Compound; Method; Interfacial work of separation [J/m^2]; Minimum interfacial distance [Å]; Dipole potential step across the interface [eV]
P3̄m1 MgI₂ (0001) deposited on I222 Ag₂BaSnS₄ (010), coincidence cell 2; r²SCAN+rVV10; 0.186; 3.74; -0.200